We ran r²SCAN+D3(BJ) on monoclinic TiSn$_{2}$S$_{4}$Te$_{2}$ (Cm, #8) and found that its density of states within about 0.4 eV of the Fermi level is 0.212 states/eV per atom, its shear modulus (Hill average) is 10.99 GPa, its Young's modulus (Hill average) is 28.91 GPa, its highest zone-centre vibration of the computed cell is 347.5 cm⁻¹ and its Poisson's ratio (Hill average) is 0.316.
When a substitutional yttrium impurity at the titanium site in hexagonal Ti$_{3}$Se$_{4}$ (P6$_{3}$/m, #176) (site fraction 1/12) is calculated with r²SCAN, the density of states within about 0.4 eV of the Fermi level is 0.640 states/eV per atom.